Calculated properties

polar Pca2₁ HfO<sub>2</sub> containing Sc on 6.25% of cation sites together with compensating O-site vacancies on 1.56% of O sites, (001) film at -1% biaxial strain, one quasi-random Hf30Sc2O63 cell; r2SCAN+rVV10 (remark: not checked against measurements); average clamped static dielectric constant: 20.0; ε<sub>⊥</sub> (static, normal to the film plane, fixed strain): 21.2; mean electronic dielectric constant: 4.70; static relative permittivity ε<sub>r</sub> along the long axis a at constant strain: 17.9; ε<sub>22</sub>^S (static): 21.0; clamped static relative permittivity along the polar axis c: 21.2